[r2SCAN+rVV10] cubic Ru3TaC (space group No. 221): magnetic moment = 0.00 μB per atom
[r²SCAN] tetragonal BeGe2Si3As2 (space group No. 115): magnetic moment = 0.00 μB per atom